Simulation summary

* Ru_Cu substitutional defect in amorphous Cu<sub>50</sub>Ta<sub>50</sub>, mean value over the sites sampled: RPBE on r2SCAN geometries (remark: not checked against measurements; a learned potential made the glass; only 2 sites gave a value; sites were chosen for an easy hop of the host's atom) E<sub>b</sub>(solute–V_Cu), neighbouring pair, positive for attraction 0.02 eV, vacancy-mediated migration barrier into an adjacent Cu vacancy 0.68 eV
* Ir_Cu substitutional defect in amorphous Cu<sub>50</sub>Ta<sub>50</sub>, mean value over the sites sampled: PBEsol on r2SCAN geometries (remark: not checked against measurements; a learned potential made the glass; only 2 sites gave a value; sites were chosen for an easy hop of the host's atom) E<sub>b</sub>(solute–V_Cu), neighbouring pair, positive for attraction 0.07 eV, vacancy-mediated migration barrier into an adjacent Cu vacancy 0.91 eV